rubidium strontium bromide Rb2SrBr4 (space group C2), missing bromine atom; the study of a defect in DD-RSH-CAM (on r2SCAN's structures); anion vacancy donor level below the conduction band minimum (DD-RSH-CAM) 1.19 eV; acceptor charge transition level (CTL) of the defect above EV in DD-RSH-CAM 6.57 eV; distance of the deepest charge transition level from the closer band edge, calculated with DD-RSH-CAM 1.19 eV